Calculated properties

[r2SCAN meta-GGA] underdense amorphous InGaZnO4 of density 5.24 g/cm³, Zn atom (neighbours O at 1.87, 1.88 and 1.92 Å; nearest metal In at 3.02 Å; 2.2 Å from the defect) at an O vacancy (charge +2; the missing O was bonded to 1 In, 1 Ga and 1 Zn; nearest metals In at 2.2 Å, Zn at 2.2 Å, Ga at 2.8 Å, Zn at 3.1 Å and In at 3.5 Å) (remark: not checked against measurements; a learned potential made the glass; includes a lasting rearrangement of the glass; without the cell's charged background, about 0.2 eV higher per unit of positive charge; with the core hole its sign may differ): initial-state Zn 1s binding energy relative to the average for zinc in the defect-free film = 0.86 eV, initial-state chemical shift of the Zn 1s XPS binding energy from the same atom's defect-free value = 1.10 eV